Computed values

crystal, space group, method, result
AlPtY2, P21/m, r²SCAN, Bader volume averaged over Y sites 16.9 Å3; Bader volume averaged over Pt sites 35.5 Å3; Bader volume averaged over Al sites 24.4 Å3
SrYB2O6, R-3, r²SCAN, magnetic moment at the O site 0.11 Bohr magnetons
Al4Ti2C5, R-3m, r²SCAN, zz component of the Ti electric-field-gradient tensor in its principal axis system 0.03 ×10²¹ V/m²
Lu4C7, P21/c, r²SCAN, mean Bader effective charge Q_B of Lu 1.91 e; mean Bader effective charge Q_B of C -1.09 e
Na5FrP2, Immm, HSE, theoretical E_gap 0.50 eV
Al2Ta2Ti, P4/mbm, r²SCAN, unscreened Drude plasma frequency ħω_p 3.94 eV; lowest principal unscreened plasma frequency 2.63 eV; energy of the lowest-lying plasmon 18.57 eV; total solar absorptance of an opaque surface 48 %; luminous transmittance of a 10 nm thick film 28 %; width of the hyperbolic frequency range 0.00 eV
RbScSe2O7, R-3m, r²SCAN, electron effective mass in the ab plane 1.4 mₑ
Ta2Pd3Pt2, C2/m, r²SCAN, Fermi-level density of states g(E_F) in the presence of SOC 0.45 per eV per atom